First-principles data

According to r2SCAN+rVV10, rhombohedral LiPb(10-11)/tetragonal CaO2(001) has a shortest distance across of 1.86 Å and an interface dipole of 0.39 eV.